When SiH2N(C(CH3)(NCH3))(CH3) adsorbed on the Ru(10-15) surface is calculated with r2SCAN+rVV10//rev-vdW-DF2 (remark: the same calculation in rev-vdW-DF2 missed its lab check; some starts fell apart, so it may be short-lived), the formation energy (against CH4(g), NH3(g), SiH4(g) and H2(g)) is 0.06 eV.